First-principles data

epitaxial Hf strained to the in-plane lattice of W(100) | RPBE (remark: the same calculation in r2SCAN+rVV10 missed its lab check on wetting; the program warned about an electronic state) | energy per atom to bury the first monolayer under the substrate's top layer: 1.87 eV